| formula | symmetry | case | functional | remark | result |
|---|---|---|---|---|---|
| barium silicide Ba₂Si | Pnma, no. 62 | (010) surface plane, slab thickness = 5.3 Å | WC | doubtful: it includes the strain energy of another functional's geometry | surface energy γ 0.50 J m-2 |
| Nb | Fd-3m, no. 227 | (111) surface plane, slab thickness = 15.4 Å | DFT (PBEsol) | doubtful | DOS near E_F (about ±0.2 eV) 0.937 states/eV per atom |
| barium strontium silicide BaSrSi | Pnma, no. 62 | (100) surface plane, slab thickness = 12.6 Å | HISS+SOC | - | IP 1.96 eV |
| Mg₃ScRu₂Ir₂Zn₄ | Cm, no. 8 | - | PET-OMat-S (machine-learned potential) | - | bulk elastic modulus 119 GPa |
| zirconium platinum silicide Zr₄PtSi | P4/mcc, no. 124 | - | DFT (r2SCAN) | - | DOS near E_F (about ±0.4 eV) 0.919 states/eV per atom |
| barium arsenide Ba₅As₂ | P-1, no. 2 | neutral Ba vacancy (3-fold site), supercell of 28 atoms | DFT (PBEsol) | - | DOS near E_F (about ±0.4 eV) 0.954 states/eV per atom |
| AgCu2GaS4 | Pmn21 | neutral Ga vacancy, 32-atom cell, from the pure elements | PET-MAD-S 1.6 (machine-learned potential) | - | formation energy 3.71 eV |
| In7NP3As3 | Imm2 | neutral In vacancy (site 6 of 7), 28-atom cell | DFT (PBEsol) | - | mean outward NN displacement Δr around the defect -0.012 Å; largest displacement of a host atom 0.340 Å |
| β-RbCrCl₃ | C2/m, no. 12 | (110) surface plane, slab thickness = 12.0 Å | hybrid DFT (HSE06) | not the ground state | surface energy γ 0.06 J m-2 |
| TiMn2Al | Fm-3m | - | WC | doubtful | DOS near E_F (about ±0.2 eV) 0.578 states/eV per atom; avg. Fermi velocity v_F 1.700 10⁵ m/s; spin polarization near E_F -87.39 %; largest single-site spin moment (m_max) 1.812 μB |
| TiIrAl2 | I-4m2 | - | vdW-DF-cx | doubtful: it includes the strain energy of another functional's geometry | formation energy from the elements -0.67 eV/atom |
| TaPd | P4/nmm | Zr substituting for Ta, 1 in 16 | DFT (PBEsol) | - | DOS near E_F (about ±0.4 eV) 0.557 states/eV per atom |
| Gd4Sb3 | I-43d | - | DFT (r2SCAN) | - | DOS near E_F (about ±0.4 eV) 0.398 states/eV per atom; spin polarization near E_F 58.88 %; largest single-site spin moment (m_max) 7.481 μB |
| tantalum vanadium nitride Ta₂VN₃ | R32, no. 155 | - | RPA@r2SCAN | - | formation energy referenced to the P-6m2 phases of TaN and VN 9.219 meV per atom |
| calcium oxide CaO₃ | - | film with its surfaces parallel to the (010) planes, thickness ~9 Å, S replacing the outermost O atoms | DFT-LDA | - | IP 6.22 eV |
| Sc2ZnO4 | Fd-3m | - | hybrid DFT (HSE06) | - | lattice constant a 8.734 Å |
| zirconium niobium oxide ZrNbO₄ | I4₁md, no. 109 | - | SevenNet-0 (machine-learned potential) | - | frequency of the lowest Γ-point optical mode (negative values denote imaginary frequencies) 76.69 cm-1 |
| MgCo4Ga3 | R-3m | - | PET-OMat-S (machine-learned potential) | - | formation energy from the elements -0.23 eV/atom |
| lanthanum tantalum oxide LaTa₄O₁₂ | Im-3m, no. 229 | Nb-for-Ta substitution, 1 out of 8 | hybrid DFT (HSE06) | - | substitutional energy 0.80 eV |
| WFePd₆ intermetallic | P4/mmm, no. 123 | neutral Pd-on-Fe antisite, supercell of 32 atoms | DFT (r2SCAN) | - | mean outward NN displacement Δr around the defect 0.046 Å; largest displacement of a host atom 0.077 Å |
| yttrium rhodium platinum silicide YRhPtSi₂ | Cmme, no. 67 | Ca-for-Y substitution, 1 out of 6 | r2SCAN+SOC | - | substitutional energy 0.83 eV |
| niobium manganese oxide Nb₆Mn₃O₁₁ | P-3m1, no. 164 | neutral native Nb interstitial, supercell of 40 atoms | hybrid DFT (HSE06) | not the ground state; doubtful | total magnetic moment per cell 29 μB; largest single-site spin moment (m_max) 4.559 μB |
| CaPtAl2 | - | (11-20) film, about 9 Å thick (on the ordered crystal's own axes) | TASK | - | calculated band-gap energy 0.00 eV |
| beryllium zinc telluride BeZnTe₂ | Cm, no. 8 | Cu-for-Zn substitution (site 2 of 2), 1 out of 8 | DFT (r2SCAN) | - | substitutional energy 1.30 eV |
| ordered Pt₂Ge₀.₅Si₀.₅ | P4/mmm, no. 123 | As-for-Ge substitution, 1 out of 4 | DFT (r2SCAN) | - | DOS near E_F (about ±0.4 eV) 0.257 states/eV per atom |
| Zr₂Ti₂PdAu intermetallic | I-4m2, no. 119 | - | hybrid DFT (HSE06) | - | calculated band-gap energy 0.00 eV |
| LaSc5Zn4 | P4/mmm | - | DFT-LDA | - | DOS near E_F (about ±0.2 eV) 1.081 states/eV per atom |
| Sc9In3O2 | P-3m1 | N substituting for O, 1 in 4 | DFT (r2SCAN) | - | lattice constant a 6.320 Å; lattice constant c 7.761 Å; avg. dopant–NN distance (6 neighbors) 2.202 Å; relative change in volume per atom 0.267 % |
| ordered Cs₀.₅Rb₀.₅S | Imm2, no. 44 | - | DFT (PBEsol) | - | bulk elastic modulus 15 GPa |
| scandium niobium germanide Sc₂Nb₃Ge₃ | Amm2, no. 38 | As-for-Ge substitution (site 2 of 4), 1 out of 12 | hybrid DFT (HSE06) | - | substitutional energy -0.51 eV |
| Ba₂AgB₂O₆ | C2/m, no. 12 | Si-for-B substitution, 1 out of 6 | r2SCAN+SOC | doubtful: the average over energy may be far from the value at the Fermi level itself, and can even change the other way | DOS near E_F (about ±0.4 eV) 0.117 states/eV per atom |
| Hf₃Zn₂Pb intermetallic | P4/mmm, no. 123 | - | hybrid DFT (HSE06) | - | calculated band-gap energy 0.00 eV |